First-principles data

rock-salt CaO (Fm-3m), -1% biaxial strain in the (111) plane by r2SCAN => computed E$_{g}$ 4.16 eV; vs experimental value: unstrained CaO (Fm-3m): band gap = 6.9 eV (direct, from optical data)
Cu2MoBr6 (R-3), +1.2% biaxial strain in the (0001) plane by HSE06+D3(BJ) => mean atomic volume 24.9 Å³ per atom
Ag$_{3}$Al$_{5}$ (Cmm2) by r2SCAN => electron-phonon resistivity at 300 K 7.7 μΩ-cm
MgZrIrAl (F$\bar{4}$3m) by LDA => directionally averaged hole effective mass (harmonic mean) 0.611 m0, modulus of rigidity (Hill average) 66.55 GPa, E$_{VRH}$ 175.1 GPa, c$_{11}$ 202.8 GPa, c$_{12}$ 135.9 GPa